Task: estimate the HISS result for a complex of interstitial fluorine and substitutional phosphorus on the nitrogen site (F$_\text{i}$–P$_\text{N}$) in wurtzite GaN (overall spin moment 0 μB when the defect charge is +3, 1 μB when it is +2, metastable arrangement when it is +2) (remark: it has rearranged away from the named sites; one charge is never the lowest (negative U); from an extrapolated curve; such values missed their lab check).
Answer: E(q = +2, R$_{eq}$ of q = +3) − E(q = +2, R$_{eq}$ of q = +2) 1.15 eV and Huang-Rhys parameter for charge state +2, from the relaxed geometry of charge state +3 40

Q: What does HISS give for a complex of substitutional tin on the hafnium site and substitutional carbon on the oxygen site (Sn$_\text{Hf}$–C$_\text{O}$) in m-HfO$_{2}$ (at the O site with 3 Hf neighbors (average distance 2.08 Å), spin moment 0 μB in the +2 charge state and 1 μB in the +1 charge state, with the +1 charge state in a metastable structure) (remark: it has rearranged away from the named sites; one charge is never the lowest (negative U); this method missed its lab check)?
A: The charge-state transition level (2+/+) referenced to the VBM is 5.42 eV and the charge-state transition level (2+/+) under the CBM is 1.16 eV.

Task: estimate the HSE06 on r2SCAN geometries result for an O atom (bonded to 3 Ga at 1.78 to 1.92 Å) in amorphous-phase Ga$_{2}$O$_{3}$ (pristine, quenched model 5) (remark: such values missed their lab check; a learned potential made the glass).
Answer: NQCC C_Q for ¹⁷O 5.54 MHz

Q: What does HISS give for V_O near the orthorhombic HfO$_{2}$(100)/amorphous SiO$_{2}$ interface (interface 2, 3.0 Å deep in orthorhombic HfO$_{2}$, Hf coordination 4) (remark: one site in one model; shallow levels aren't counted; the defect moves or rebonds away from this site; a nearby site is lower; a lower state of another sort isn't counted)?
A: The equilibrium defect charge state for E$_{F}$ at the orthorhombic HfO$_{2}$ VBM is 2 e and the q$_{stable}$ at E$_{F}$ = E$_{CBM}$ of orthorhombic HfO$_{2}$ is -2 e.

Q: What does HSE06+D3(BJ) give for W substituting for Hf near the interface of amorphous HfO$_{2}$ on single-layer WSe$_{2}$ (at a depth of 5.9 Å in amorphous HfO$_{2}$ from interface 1, 7-fold coordinated by O) (remark: one site in one model; shallow levels aren't counted)?
A: The most stable charge state for E$_{F}$ at the valence band maximum of monolayer WSe$_{2}$ is 2 e and the stable defect charge at E$_{C}$ − E$_{F}$ = 0 in 1L WSe$_{2}$ is 0.00 e.

Task: estimate the r2SCAN+rVV10 result for the polar Pca2₁ phase of Hf$_{0.5}$Zr$_{0.5}$O$_{2}$ with 12.5 cat.% Ti (ε$_{xx}$ = ε$_{yy}$ = +2% referred to the polar phase's (001) plane, this phase's own lowest-energy orientation, one SQS realization, Hf$_{14}$Zr$_{14}$Ti$_{4}$O$_{64}$).
Answer: effective coordination number around O 3.2 and mean O bond length 2.111 Å

Task: estimate the HSE06-D3(BJ) result for the band of the Si-O stretch of OH bonded to Hf and Si (one mode per cell) at the reacting site after the step O-H* + HfI4 → O-HfI3* + HI on α-cristobalite SiO$_{2}$(101) surface with 4.9 single silanol groups per nm² (supercell cross-section 1.6 nm²) (remark: not checked against measurements; the product may have lower forms; less sure, as it couples to atoms that were held).
Answer: out-of-plane IR intensity per cell 40 km/mol

Task: estimate the PBEsol result for the band of the O-H stretch of hydrogen-bonded OH bonded to Si (one mode per cell) at the reacting site after the step O-H* + HfCl4 → O-HfCl3* + HCl on (0001) surface of β-Si$_{3}$N$_{4}$ bearing 6.0 OH and 6.0 NH per square nanometer (supercell cross-section 1.5 nm²) (remark: the product may have lower forms).
Answer: average length of the bonds undergoing the stretching vibration 0.992 Å

Q: What does PBEsol give for Zn diffusion along the Σ17 (410)[001] symmetric tilt grain boundary in fcc Cu (remark: the same calculation in r2SCAN missed its lab check; may depend on the cell's width)?
A: The barrier to zinc migration by an interstitial or interstitialcy mechanism along [1$\bar{4}$0] is 1.27 eV.

Task: estimate the r²SCAN result for InSb (F-43m) with As on 3.12% of the Sb sites (4.5×10²⁰ cm⁻³) (periodic array of neutral dopants, at the undoped r2SCAN+rVV10 lattice, no spin-orbit coupling) (remark: the same calculation in HSE06 missed its lab check).
Answer: computed dopant-induced band-gap change ΔE$_{g}$ between host-derived band edges -0.067 eV

Task: estimate the HSE06 result for a Si dangling bond (backed by two O and one Si) with added O near the interface of SiO2 on Si(001) (model 2) (within non-crystalline SiO$_{2}$, 0.9 Å from interface no. 1) (remark: one site in one model; shallow levels aren't counted; a lower structure may be missing; the passivant also bonds to other atoms).
Answer: equilibrium charge state at E$_{F}$ = E$_{VBM}$ of Si 1 e and stable charge state with the Fermi level at the conduction band minimum of Si -1 e

Q: What does r2SCAN+rVV10 give for the reaction Fe(acac)2* + F* + Hacac(g) → Fe(acac)3* + HF(g) at a top Fe atom (originally bonded to 5 F) on 5-coordinated surface site of FeF$_{3}$ (01$\bar{1}$2) (1.33 nm^2 surface supercell) (remark: not checked against measurements; a state may be metastable; crowded by its periodic images)?
A: The reaction energy of the ligand's uptake is 0.96 eV.

Q: What does DD-RSH-CAM give for substitutional bismuth on the scandium site (Bi$_\text{Sc}$) in monoclinic ScAl$_{7}$N$_{8}$ (space group Cm) (chemically ordered alloy) (remark: spin-orbit coupling matters here, and is left out)?
A: The charge-state transition level (2+/+) referenced to the VBM is 2.90 eV, the charge-state transition level (2+/+) under the CBM is 3.11 eV, the charge-state transition level (+/0) referenced to the VBM is 3.51 eV and the donor ionization energy (+/0) is 2.50 eV.

Task: estimate the r2SCAN molecular dynamics result for the recoil ejection of WCl from the surface of Cl-modified W(110) (1.2 Cl nm⁻² added to the bare surface) (collective kick of the WCl unit (shared ligands in) along the surface normal, outward, 10 W–W and 2 Cl–W bonds to the surface, W at −1.91 Å relative to the highest atom, 0.85 nm² cell, 0 K, one 11.95 eV trajectory).
Answer: sum of the sphere-projected local magnetic moments on the WCl at 16.49 fs 0.00 μ_B, sum of the sphere-projected local magnetic moments on the WCl at 34.4 fs 0.00 μ_B, sum of the sphere-projected local magnetic moments on the WCl at 53.82 fs 0.00 μ_B, sum of the sphere-projected local magnetic moments on the WCl at 74.73 fs 2.44 μ_B, sum of the sphere-projected local magnetic moments on the WCl at 100.56 fs 3.20 μ_B and sum of the sphere-projected local magnetic moments on the WCl at 135.76 fs 3.56 μ_B

Q: What does HSE06 give for a complex of substitutional nitrogen on the oxygen site and substitutional germanium on the lanthanum site (N$_\text{O}$–Ge$_\text{La}$) in hexagonal La$_{2}$O$_{3}$ (space group P$\bar{3}$m1) (charge +1, spin 1/2, on the O site with 4 La at a mean 2.39 Å, about C1 symmetry, nucleus: La with 6 O at 2.35 to 2.75 Å and 1 N at 2.61 Å, 2.61 Å from the atom with the most spin) (remark: this charge is never the stable one)?
A: The Voronoi spin population of the atom is 0.002 electrons, the net p-electron spin within the atom's projector augmented-wave sphere is 0.002 electrons, the d-orbital spin population in the atom's PAW sphere is -0.001 electrons and the f-electron spin density integrated over the atomic PAW sphere is 0.001 electrons.

Task: estimate the harmonic transition-state theory on r2SCAN+rVV10//rev-vdW-DF2 result for the reaction MoBr* → Mo* + Br* on Mo/Si-terminated tetragonal MoSi2(110) (remark: the same calculation in rev-vdW-DF2 missed its lab check on barriers; the saddle has no imaginary mode on a rigid slab).
Answer: lg(k$_{fwd}$/s⁻¹) at 200 °C 3.2, lg(k$_{fwd}$/s⁻¹) at 300 °C 4.8, lg(k$_{fwd}$/s⁻¹) at 400 °C 6.0 and log10 of the reverse rate constant in s⁻¹ at 300 °C, per site at unit coverages 11.3

Task: estimate the r2SCAN+rVV10//rev-vdW-DF2 result for the reaction Si2Cl6* → 2 SiCl3* on Si-terminated CoSi2(111) precovered with 3.4 (Cp) per nm² (1.49 nm² cell) (remark: the same calculation in rev-vdW-DF2 missed its lab check on clean surfaces' barriers; the layer rearranges into a higher form than its reference, and a lower one may exist; the search may have missed a lower arrangement of the layer; the barrier may be too low, as DFT didn't follow the whole path; DFT didn't follow the whole path).
Answer: intrinsic activation energy of the surface step, from the adsorbed reactant 3.36 eV and transition-state energy relative to the gas-phase reactant 2.74 eV

Q: What does HSE06 give for a Ga vacancy near the interface of SiO2 on the polar faces of GaN (1.2 Å into the GaN from interface 2, the N face, (000-1), of GaN against SiO2, at a site bonded to 4 N) (remark: one site in one model; this method missed its lab check)?
A: The isotropic 14N hyperfine splitting constant of the atom bearing the most spin density, in the +4 charge state is 36.9 MHz.

Q: What does r2SCAN+rVV10 give for a short-circuited Al(001)/BaTiO$_{3}$(001)/Al(001) capacitor with a tetragonal P4mm film (16 cation planes thick, ending in TiO2 below and BaO above, fcc Al strained to fit the film, started as one domain, polarized away from the top interface, planes counted from the interface that the polarization points away from) (remark: not checked against measurements; an electrode reconstructed)?
A: The electronic density of states D(E$_{F}$) in cation layer 7 is 0.0045 per eV per cation, the electronic density of states D(E$_{F}$) in cation layer 8 is 0.37 per eV per cation, the electronic density of states D(E$_{F}$) in cation layer 9 is 0.0056 per eV per cation, the electronic density of states D(E$_{F}$) in cation layer 10 is 0.50 per eV per cation, the electronic density of states D(E$_{F}$) in cation layer 11 is 0.0078 per eV per cation and the electronic density of states D(E$_{F}$) in cation layer 12 is 0.70 per eV per cation.

Task: estimate the r2SCAN on HSE06 geometries result for a complex of substitutional titanium on the magnesium site and substitutional fluorine on the oxygen site (Ti$_\text{Mg}$–F$_\text{O}$) in B1 MgO (charge +1, spin 1, about C4v symmetry, nucleus: O with 5 Mg at 2.09 to 2.14 Å and 1 Ti at 2.13 Å, 2.13 Å from the atom with the most spin, mean of 4 alike) (remark: in a test radical the isotropic part was over 25% off the all-electron value).
Answer: Fermi contact hyperfine coupling a$_{iso}$ of ¹⁷O -0.97 MHz and A$_{dip}$(¹⁷O) (A∥ = A$_{iso}$ + 2A_dip) -2.24 MHz

Task: estimate the harmonic transition-state theory on rev-vdW-DF2 result for the reaction SiH3CH3* → CH3* + SiH3* on Si-terminated PtSi(011) (axes b < a < c) precovered with 5.1 F per nm² (cell cross-section 1.58 nm^2) (remark: this method missed its lab check on clean surfaces' barriers; it may split as it lands).
Answer: lg(k$_{fwd}$/s⁻¹) at 200 °C -10.0, lg(k$_{fwd}$/s⁻¹) at 300 °C -6.2 and lg(k$_{fwd}$/s⁻¹) at 400 °C -3.4

Task: estimate the r2SCAN with a full core hole result for an O atom (neighbours In at 2.08 Å (which has 4 O), In at 2.22 Å (6 O), In at 2.25 Å (6 O), In at 2.31 Å (5 O)) in amorphous oxide of In and Zn in the atomic ratio 2:1 (quenched structure 8, no defects, broadening of 1 eV, energy axis shifted so the ZnO peak matches experiment) (remark: not checked against measurements; a learned potential made the glass).
Answer: O K-edge XANES peak height (absolute cross section, peak 1 of 3) 1.00 Mb, cross section at the 2nd of 3 maxima in the O K-edge NEXAFS 0.78 Mb and O K-edge XANES peak cross-section (peak 3 of 3) 0.41 Mb

Task: estimate the ωB97M-V//ωB97X-D3(BJ) result for the Ta(CH$_{3}$O)$_{5}$···N$_{2}$H$_{4}$ precursor complex on the gas-phase protolysis pathway to Ta(NH$_{2}$NH)(CH$_{3}$O)$_{4}$ + CH$_{3}$OH (spin singlet) (remark: not checked against measurements).
Answer: enthalpy relative to the separated reactants at 298 K -80.4 kJ mol⁻¹

Q: What does r2SCAN+rVV10 give for the band of the rock of CH2 bonded to C and N (mixed with the rock of CH3 bonded to C; 6 modes per cell) at the reacting site after the step Si-H* + Hf(NEt2)4 → Si-Hf(NEt2)3* + HNEt2 on Si(100)-(2×1), with one H on each dimer atom (1.2 nm² cell) (remark: the product may have lower forms)?
A: The contribution of the assigned motion to the band is 46 %.